Computed values

According to PBEsol, a (100)-oriented film of VW (≈8 Å thick, V → Ta substitution at the outermost V sites) has a work function of 4.17 eV.
According to PBEsol, a (0001)-oriented film of Ga2Mn2Sn (roughly 15 angstroms thick, using the ordered phase's crystallographic axes) has a work function of 4.57 eV.
At the HISS level, a (10-10)-oriented film of C3Nb4V2 (thickness ≈ 9 Å, indexed as {11-20} in the underlying hexagonal cell, W substituted for the outermost Nb) (remark: doubtful) shows a work function of 3.66 eV.
According to HSE12s, the (10-10) surface of Hf3PtAl3Ge2 in P-62m (5.9 Å film) has a work function of 3.54 eV.
At the r2SCAN+SOC level, the (1 1 0) AlPdTiZn surface in F-43m, cubic (8.7 Å slab) shows a work function of 4.55 eV.
According to optB86b-vdW, the (1 1 0) Ge2SnTe4 surface in C2/m, monoclinic (15.5 Å slab) has a work function of 4.95 eV.
According to WC, a (11-20)-oriented film of AsAuLa (roughly 9 angstroms thick, using the ordered phase's crystallographic axes) has a work function of 3.83 eV.
At the HSE12s+SOC level, the (11-20) C2NbTa surface in R3m, rhombohedral (4.6 Å slab) shows a work function of 3.87 eV.
According to r2SCAN, a neutral vacancy on the In sublattice in a sheet of InSiTe3 (30-atom supercell) has a work function of 5.67 eV.
At the HSE06 level, the (0 1 0) Ga3GeLa3 surface in Imm2, orthorhombic (8.8 Å slab) shows a work function of 3.40 eV.
According to PBEsol, a (100)-oriented film of CuGaIrZn (≈10 Å thick, Cu → Ag substitution at the outermost Cu sites) has a work function of 4.58 eV.
According to r2SCAN, the (1 0 1) Ni4Zn surface in I4/m, tetragonal (8.9 Å slab) has a work function of 4.27 eV.